r2SCAN meta-GGA run on uranium silver thallium selenide (UAg2Tl2Se4) (C2/m) finished: mean density of states in a window of roughly ±0.2 eV centred on E_F = 0.203 states/eV per atom, spin polarization P close to the Fermi level = 99.97 %, largest local spin magnetic moment μ_spin = 2.160 Bohr magnetons
HSE06 hybrid DFT run on barium indium antimonide (BaIn4Sb2) (C2/m), (010) surface plane, slab thickness = 10.2 Å finished: computed E_gap = 0.00 eV
HISS run on Sc-Mn-Rh compound ScMnRh6 (Pmmm) finished: largest local spin magnetic moment μ_spin = 4.364 Bohr magnetons
HSE12s run on zirconium tantalum aluminum carbide (ZrTaAlC) (P63mc), (10-10) surface plane, slab thickness = 5.5 Å finished: mean density of states in a window of roughly ±0.2 eV centred on E_F = 0.480 states/eV per atom
r²SCAN+rVV10 run on Ta-V-Co compound Ta2V3Co (R-3m), Nb_V, 1 in every 12 substituted finished: substitution energy = 0.73 eV
GGA-PBEsol run on Hf-Pt compound HfPt2 (I4/mmm), (110) surface plane, slab thickness = 12.1 Å finished: mean density of states in a window of roughly ±0.2 eV centred on E_F = 0.424 states/eV per atom
GGA-PBEsol run on tungsten molybdenum silicide (W3Mo2Si10) (I4/mmm), As_Si (site 3 of 5), x_As = 10% finished: mean density of states in a window of roughly ±0.4 eV centred on E_F = 0.200 states/eV per atom
r2SCAN meta-GGA run on Mg-Cu-Al compound Mg14CuAl (P-6m2), neutral Cu_i, simulation box of 48 atoms (remark: doubtful) finished: mean density of states in a window of roughly ±0.4 eV centred on E_F = 0.323 states/eV per atom
DFT-LDA run on InTe (indium monotelluride) (Fm-3m), Fe_In, 1 in every 16 substituted finished: mean density of states in a window of roughly ±0.4 eV centred on E_F = 0.483 states/eV per atom, spin polarization P close to the Fermi level = -13.71 %, total magnetic moment per cell = 2.989 Bohr magnetons, largest local spin magnetic moment μ_spin = 3.091 Bohr magnetons
r²SCAN+rVV10 run on Heusler TaCo2Al, Na_Ta, 1 in every 8 substituted finished: mean density of states in a window of roughly ±0.4 eV centred on E_F = 0.305 states/eV per atom, spin polarization P close to the Fermi level = 78.87 %, total magnetic moment per cell = 12 Bohr magnetons, largest local spin magnetic moment μ_spin = 1.025 Bohr magnetons
r2SCAN meta-GGA run on Nb9Pd26Ge (I4/mmm) finished: mean density of states in a window of roughly ±0.4 eV centred on E_F = 0.475 states/eV per atom
r2SCAN meta-GGA run on (100)-oriented Ga4AlPSb4 surface (Imm2), slab thickness = 4.2 Å finished: surface formation energy = 0.50 J m-2